Formula & Symmetry & Case & Method & Remark & ¹⁷O isotropic hyperfine coupling constant [MHz] & ¹⁷O anisotropic HFCC A$_{aniso}$ (A∥ = A$_{iso}$ + 2A_aniso) [MHz] \\
\hline
monoclinic ZrO2 & P21/c & Co on Zr's site, charge +1, spin 2, about C1 symmetry, nucleus: O with 1 Co at 1.73 Å and 2 Zr at 2.25 to 2.26 Å, 1.73 Å from the atom with the most spin & r2SCAN on HSE06 geometries & a lower, rearranged state exists; the ground state is unsure; in a test radical the isotropic part was over 25% off the all-electron value & -14.7 & -8.11 \\